We ran r2SCAN+rVV10 on Cs2BaThS4 (P2/m, No. 10) (at 300 K) and found that its lattice thermal conductivity is 1.8 W/(m K), its isotopically pure lattice thermal conductivity is 1.8 W/(m K), its lattice thermal conductivity in 100 nm grains is 1.4 W/(m K), its lattice thermal diffusivity is 1.5 mm²/s, its isochoric heat capacity is 1.17 MJ/(m³ K) and its heat capacity weighted anharmonic linewidth percent of frequency is 1.9.